{"compound": "BiSbS3", "system": "sheet", "method": "RPBE", "remark": "without LO-TO splitting", "highest-frequency Γ mode without LO–TO splitting [1/cm]": 263}